First-principles data

## cubic boron nitride (space group #216), pair made of a beryllium dopant on a boron site and a nitrogen-site vacancy, charge +1, spin 1/2, about C3v symmetry, nucleus: B with 4 N at 1.55 to 1.60 Å, 2.4 Å from the atom with the most spin, mean of 6 alike
r²SCAN on HSE06 geometries results
¹¹B nuclear quadrupole coupling eQV_zz/h: 0.63 MHz
net unpaired spin inside the atomic Voronoi polyhedron: 0.007 electrons